Computed values

## α-cristobalite SiO2(101) with 2.4 OSiMe3 and 2.4 OH per nm², reaction O-H* + HfCl4 → O-HfCl3* + HCl (first ligand exchange), periodic surface cell, 1.63 nm²
r2SCAN+rVV10 results
bond distance of the new Hf-O bond in the product state: 1.91 Å

## bare GaN (10-10) substrate, surface Ga atom (bonded to 3 N, and to In of the adsorbate; 0.1 Å above the adsorbate-free surface's top heavy atom) beside reacted InMe3 (split into CH3In (on Ga and N), CH3 (on N) and CH3 (on Ga)), surface coverage 1.01 nm⁻²
HSE06 ΔSCF on r2SCAN+rVV10 geometries results
remark: its lab check passed, but had no case like this; other products may be lower
Ga 2p3/2 binding energy shift relative to the substrate peak: 0.25 eV